First-principles data

When the (100) surface of La2Cu2Ga in Immm (8.6 Å film) is calculated with DFT-HSE06, the calculated band gap is 0.00 eV.
When the (010) facet of Mg3ZnO4 in Cm (4.9 Å thick layer) is calculated with DFT-HSE06, the calculated band gap is 3.97 eV.
When a (100) film of NbPd (about 9 Å thick (on the ordered crystal's own axes), with V for the outermost Nb) is calculated with HSEsol, the calculated band gap is 0.00 eV.
When Cr2C in Fddd is calculated with PBEsol+DMFT, the calculated band gap is 0.00 eV.
We ran CAM-B3LYP on Y2NbVSe8 in I-4 and found that its calculated band gap is 3.62 eV.
When Rb5CuBi2 in R-3m is calculated with r2SCAN0, the calculated band gap is 1.57 eV.
When MgHg4Se3STe in C222_1 is calculated with PBE0, the calculated band gap is 0.76 eV.
When BaCaF2 in R-3m is calculated with DFT-HSE06, the calculated band gap is 0.00 eV.
When the (110) facet of Sc2RuPd in P4/mmm (6.8 Å thick layer) is calculated with DFT-PBEsol, the calculated band gap is 0.00 eV.
When VW in P4/nmm is calculated with DFT-r2SCAN, the calculated band gap is 0.00 eV.
We ran DFT-HSE06 on the (0001) surface of AgIn12Bi6 in R-3 (9.2 Å film) and found that its calculated band gap is 0.00 eV.
Experiment gives bulk MoNiP (Fe2P type, P-62m) a band gap of 0 eV (a metal, no gap). We ran HSEsol on the (001) facet of MoNiP in Pnma (10.4 Å thick layer) and found that its calculated band gap is 0.00 eV.
We ran DFT-PBEsol on the (10-10) facet of Ta3Nb3Pt2 in R32 (4.2 Å thick layer) and found that its calculated band gap is 0.00 eV.
When the (100) surface of BeZn2SSe2 in Imm2 (3.8 Å film) is calculated with DFT-PBEsol, the calculated band gap is 2.78 eV.
We ran rev-vdW-DF2 on NbAu2 in Cmcm and found that its calculated band gap is 0.00 eV.
When V4MoIr5 in P4/mmm is calculated with SCAN+rVV10, the calculated band gap is 0.00 eV.
When the (111) facet of Ca2RuH6 in Fm-3m (16.4 Å thick layer) is calculated with DFT-PBEsol, the calculated band gap is 2.38 eV.
When the (100) facet of SrPdAuSn2 in P4/nmm (9.3 Å thick layer) is calculated with HSEsol, the calculated band gap is 0.00 eV.
We ran r2SCAN+rVV10 on the (010) facet of Ti3Ir2NiInAl2 in Amm2 (18.7 Å thick layer) and found that its calculated band gap is 0.00 eV.
We ran PBEsol+D3 on Ca4PS2Cl in I4/mmm and found that its calculated band gap is 1.41 eV.
When CsRbNbCl4Br2 in I-4m2 is calculated with DFT-PBEsol, the calculated band gap is 0.00 eV.
We ran DFT-HSE06 on the (100) surface of ZrNi2Si2 in P4/nmm (7.6 Å film) and found that its calculated band gap is 0.00 eV.
When the (100) surface of Rh3Cu in I4/mmm (3.7 Å film) is calculated with HSE03, the calculated band gap is 0.00 eV.
We ran BLYP on the (11-20) facet of BaTiH4 in R-3m (6.9 Å thick layer) and found that its calculated band gap is 0.00 eV.
When bulk CaTl3 (Pm-3m) is measured, the band gap is 0 eV (a metal, no gap). When the (311) facet of CaTl3 in Pm-3m (8.6 Å thick layer) is calculated with DFT-r2SCAN, the calculated band gap is 0.00 eV.
When the (110) surface of Fe2HfF8 in I-42m (7.0 Å film) is calculated with HISS, the calculated band gap is 5.52 eV.
We ran HSEsol on CoPdGe2Si2 in R3m and found that its calculated band gap is 0.00 eV.
When LaZnGa3 in P21/m is calculated with HISS, the calculated band gap is 0.00 eV.
We ran DFT-HSE06 on the (100) facet of LaMnRuP2 in I-4m2 (4.0 Å thick layer) and found that its calculated band gap is 0.00 eV.
When Hf2Nb2Zn in I4/mmm is calculated with DFT-r2SCAN, the calculated band gap is 0.00 eV.
When an ultrathin sheet of In2SiS2Se in P-1 (layer number N = 1) is calculated with r2SCAN-L, the calculated band gap is 2.24 eV.
When LuTlPo2 in R-3m is calculated with DFT-r2SCAN, the calculated band gap is 0.75 eV.